Computed values

At the r2SCAN meta-GGA level, I at an interstitial site in orthorhombic IrSi (iridium monosilicide) (space group #62) (other low-energy position, I in place of a host Si pushed off-site, I neighbors Ir ×6 and Si ×2, I offset 0.12 Å from the nearest regular Si lattice site) shows a shortest I-Ir distance of 2.58 Å and a shortest I-Si distance of 2.92 Å.